Calculations on an O atom (bonded to 3 Zn; 3.31 Å from the defect) at an O vacancy holding one H (charge -1; as H on metal; the missing O was bonded to 1 In, 2 Ga and 1 Zn; nearest metals Ga at 1.3 Å, In at 1.7 Å, Zn at 2.7 Å, Ga at 3.1 Å and Zn at 3.3 Å) in amorphous In-Ga-Zn-O (In:Ga:Zn = 2:1:3) with LAK on r²SCAN geometries (remark: such values missed their lab check; a learned potential made the glass; metals trap two of the electrons, and in HSE06 such forms are almost never as stable as charge +1; the sign means little, as η is near 1) yield a ¹⁷O C_Q of 2.09 MHz.

With ωB97M-V/SMD//B3LYP-D4, we obtain for the reaction of Si(NH$_{2}$)$_{3}$(OSiH$_{3}$) with H$_{2}$O in water to give Si(OH)(NH$_{2}$)$_{3}$ and SiH$_{3}$(OH) (1 M in pure H2O, no dissociation, no explicit solvent waters) (remark: checked against only a few measurements) a ΔG at 25 °C of 6.8 kJ mol⁻¹ and an electronic energy change of the reaction of 20.9 kJ mol⁻¹.

Calculations on an In atom (bonded to 6 O; 3.88 Å from the defect) at interstitial H (charge -1; as H on metal; nearest metals Zn at 1.8 Å, In at 1.9 Å, Zn at 2.0 Å, Zn at 3.0 Å and In at 3.1 Å) in indium zinc oxide (amorphous, 1 In per 1 Zn) with HSE06 on r²SCAN geometries (remark: such values missed their lab check, which had only other elements; a learned potential made the glass; it may ionize in a larger cell; usually not the lowest form at this charge) yield a nuclear quadrupole interaction constant C_Q(¹¹⁵In) of -131 MHz.

Calculations on InGaZnO4 (R3m) with Sn on 4% of the Ga sites (4.9×10²⁰ cm⁻³) (crystal with Ga and Zn in separate layers, periodic array of neutral dopants, at the undoped r2SCAN lattice, no spin-orbit coupling) with r2SCAN meta-GGA (remark: not checked against measurements) yield a doping-induced valence band edge shift (aligned at the host cores) of -0.012 eV, an unfolded spectral weight of the valence band maximum of 97 %, a projection of the VBM state onto Sn of 0.0 %, a CBM energy of the doped crystal relative to the pristine CBM, after alignment at the host cores of -0.080 eV, a conduction-band-edge spectral weight after doping of 98 % and a Sn contribution to the conduction band minimum of 2.3 %.

Calculations on an isolated pair of neutral Cl atoms (lowest electronic state found, classical scattering by the repulsive part of the potential, by centre-of-mass energy) with scalar-relativistic PBE0 (remark: not checked against measurements) yield a σ$_{MT}$(E = 100 eV) of 3.29 Å², a σ$_{MT}$(E = 300 eV) of 1.92 Å², a σ$_{MT}$(E = 1000 eV) of 0.828 Å² and a σ$_{MT}$(E = 3000 eV) of 0.356 Å².

With LAK on r²SCAN geometries, we obtain for an O atom (bonded to 2 Ga and 2 Zn at 1.91 to 2.05 Å) in amorphous In-Ga-Zn oxide (In:Ga:Zn = 1:1:4) (defect-free, quenched sample 2) (remark: such values missed their lab check; a learned potential made the glass; the sign means little, as η is near 1) a ¹⁷O C_Q of -2.20 MHz.

Calculations on the reaction TaO(OH)$_{3}$(g) + e⁻ → Ta(OH)$_{3}$⁺(g) + O(g) + 2e⁻ with ωB97M-V//ωB97X-D3(BJ) (remark: not checked against measurements) yield an E$_{th}$ (thermochemical, 0 K) of 14.25 eV.

Calculations on an ordered monolayer of the silanetriol C8H20O3Si (O-H* + R-Si(OH)3 → O-Si(OH)2R* + H2O, R = octyl) on OH-terminated α-cristobalite SiO$_{2}$(101) (single silanols, 4.9 nm⁻²) (4.9 molecules/nm², 2 per cell) with r²SCAN+rVV10 on rev-vdW-DF2 geometries (remark: not checked against measurements; the silanes aren't cross-linked) yield a per-molecule reaction energy ΔE$_{r}$ (from the uncoated surface and gaseous reactant, ΔE$_{r}$ < 0 favorable) of -1.29 eV.

Calculations on an intermediate in the gas-phase ligand-exchange reaction TiBr$_{4}$ + AlH(CH$_{3}$)$_{2}$ → TiHBr$_{3}$ + Al(CH$_{3}$)$_{2}$Br (singlet, both breaking and forming bonds present) with ωB97X-D3(BJ) yield a molar entropy at 298 K and 1 bar referenced to the isolated reactants of -156.1 J/(mol K), a length of the additional Ti-Al bond between the two reactants of 3.05 Å, a Mayer bond index of the additional Ti–Al bond joining the two reactants of 0.21 and a sum of Hirshfeld atomic charges Σq over the fragment from reactant 1 of 0.02 e.

Calculations on K single atom + V_S(top) in free-standing GaS monolayer with rev-vdW-DF2 on r²SCAN+rVV10 geometries (remark: the same calculation in r2SCAN+rVV10 missed its lab check) yield an E$_{sheet}$ + E$_{free}$ atom − E$_{sheet}$+atom at the most stable site of 2.10 eV and a relative energy of the deepest site (zero: adatom on pristine sheet) of -0.95 eV.

Calculations on Ni on Ga's site in wurtzite GaN (P63mc) (net spin 3 μB at charge 0 and 2 μB at charge -1) with r²SCAN + one-dimensional multiphonon theory with HSE06 coupling (remark: other routes probably dominate; such values missed their lab check badly, and real capture can be far faster) yield a hole capture cross section by direct multiphonon emission at 300 K for the defect in charge state -1 of 3e-18 cm².

Calculations on SiCl$_{3}$_ads on tungsten (110) with RPBE//rev-vdW-DF2 (remark: the same calculation in rev-vdW-DF2 missed its lab check; some starts fell apart, so it may be short-lived) yield an E$_{form}$ (ref. HCl(g), SiH$_{4}$(g), H$_{2}$(g)) of -3.15 eV.